First-principles data

Within r2SCAN+rVV10, a gain peak (mostly the symmetric C-H stretch of CH3 bonded to O) in the infrared difference spectrum (after less before, reacting groups only, field normal to the surface, 20 cm-1 line width) of the step O-H* + SiMe3(OMe) → O-SiMe2(OMe)* + CH4 on OH-terminated α-cristobalite SiO<sub>2</sub>(101) with 4.9 single Si-OH groups per nm² (1.6 nm² per periodic cell) (remark: not checked against measurements; the product may have lower forms) is found to have an IR intensity gained per cell (single-line equivalent at equal height) of 21 km/mol.

Within ωB97M-V//ωB97X-D3(BJ), the gas-phase dissociative electron attachment e⁻ + NbF5(SMe2) → NbF4(SMe2) + F⁻ (remark: not checked against measurements) is found to have a thermochemical onset at 0 K of 1.95 eV.

oxygen vacancy near the HfO<sub>2</sub>/GaAs(110) interface (a-HfO<sub>2</sub>, 5.4 Å from interface 1 = upper GaAs(110) surface in contact with HfO<sub>2</sub>, 3×Hf coordination) was studied in HSE06 (remark: one site in one model), where its net magnetic moment (spin only) in charge state 0 equals 0.00 Bohr magnetons and its R<sub>min</sub>(Hf-Hf) across the vacancy (charge 0) equals 3.19 Å.

the reaction Al(acac)Cl2* → Al(acac)Cl* + Cl* on Al-terminated NiAl(100) (acac: acetylacetonate) was studied in rev-vdW-DF2 (remark: this method missed its lab check), where its transition-state energy referenced to the vapour-phase reactant equals -3.48 eV.